{"formula": "Rb2Ra2O3", "sg": "C2/m", "xc": "DFT-PBEsol", "conduction-band effective mass [mₑ]": 0.34}